| Compound | Space group | Functional | Hyperbolic bandwidth [eV] | Average imaginary part of the interband relative permittivity (800–2500 nm) |
|---|---|---|---|---|
| NiPt2Zn8 | Immm | r²SCAN | 0.00 | 39 |
| LaSn₂Sb₂ | Cmcm, No. 63 | r2SCAN+rVV10 | 0.26 | 43 |
| CaCu₂Ga₅ | Immm, No. 71 | r²SCAN | 0.00 | 41 |
| CrCo₃ | Pmmn, No. 59 | r²SCAN | 0.00 | 49 |
| TiTa₃ | P4/mmm, No. 123 | r²SCAN | 0.00 | 41 |
| Y2Ir4GaSi3 | P-4m2 | r²SCAN | 0.00 | 30 |
| La3RhAg2In3 | P-62m | r²SCAN | 0.00 | 33 |
| Ca₅Pt₂Sn | I4/mcm, No. 140 | r²SCAN | 0.00 | 19 |
| Y4ScMg | P4/mmm | r²SCAN | 0.00 | 28 |
| CaAu₃Si | P4/nmm, No. 129 | r²SCAN | 0.00 | 23 |
| Mg₈IrPd₂ | Immm, No. 71 | r²SCAN | 0.00 | 36 |
| Y₃Ga₅ | Cmcm, No. 63 | r²SCAN | 0.00 | 38 |
| Sr5Mg3 | P4/mmm | r²SCAN | 0.00 | 21 |
| Pd₃Te₂ | Ibam, No. 72 | r²SCAN | 0.00 | 38 |
| YRhBi2 | P4/nmm | r2SCAN+rVV10 | 0.00 | 41 |
| MgAg₂Sn | P4/mmm, No. 123 | r²SCAN | 0.00 | 27 |